First-principles data

We ran LAK on r²SCAN geometries on an H atom (neighbours Ga at 1.76 Å (which has 4 O), In at 1.94 Å (4 O); nearest O at 2.50 and 2.62 Å; H at 2.20 Å) at an O vacancy holding two H (charge 0; as two H on metals; the missing O was bonded to 2 In and 1 Ga; nearest metals In at 1.8 Å, Ga at 1.8 Å, In at 2.3 Å, Ga at 3.1 Å and Ga at 3.2 Å) in amorphous 1:3:2 indium-gallium-zinc oxide (remark: such values missed their lab check, which had only other elements; a learned potential made the glass) and found that its C_Q (e²qQ/h) of ²H is 0.041 MHz and its asymmetry parameter of the nuclear quadrupole interaction is 0.74. When an H atom (neighbours In at 1.87 Å (which has 4 O), Zn at 1.88 Å (3 O), Zn at 2.23 Å (4 O); nearest O at 2.46 and 2.58 Å) at an O vacancy holding one H (charge +1; as H on metal; the missing O was bonded to 2 In and 2 Zn; nearest metals In at 2.0 Å, Zn at 2.2 Å, Zn at 2.2 Å, In at 2.6 Å and Zn at 3.2 Å) in InGaZnO₄ in the amorphous state is calculated with LAK on r²SCAN geometries (remark: such values missed their lab check, which had only other elements; a learned potential made the glass), the C_Q (e²qQ/h) of ²H is -0.035 MHz and the asymmetry parameter of the nuclear quadrupole interaction is 0.81. When an H atom (neighbours In at 1.80 Å (which has 5 O), In at 1.83 Å (5 O); nearest O at 2.60 and 2.64 Å) at interstitial H (charge -1; as H on metal; nearest metals In at 1.8 Å, In at 1.8 Å, In at 3.2 Å, In at 3.3 Å and In at 3.5 Å) in amorphous 10:1:1 indium-gallium-zinc oxide is calculated with HSE06 on r²SCAN geometries (remark: such values missed their lab check, which had only other elements; a learned potential made the glass; usually not the lowest form at this charge; includes a lasting rearrangement of the glass), the C_Q (e²qQ/h) of ²H is 0.098 MHz and the asymmetry parameter of the nuclear quadrupole interaction is 0.04. We ran DFT (r2SCAN) on an H atom (of a hydroxyl; nearest O at 0.972 and 2.21 Å; its O has Zn at 2.05 Å (which has 4 O), Zn at 2.23 Å (4 O), In at 2.29 Å (6 O), Zn at 2.44 Å (5 O)) at interstitial H (charge +1; as a hydroxyl; nearest metals Zn at 2.4 Å, Zn at 2.6 Å, Zn at 2.6 Å, In at 2.7 Å and Zn at 2.8 Å) in amorphous In-Zn oxide (In:Zn = 1:2) (remark: such values missed their lab check, which had only other elements; a learned potential made the glass) and found that its C_Q (e²qQ/h) of ²H is 0.277 MHz and its asymmetry parameter of the nuclear quadrupole interaction is 0.03.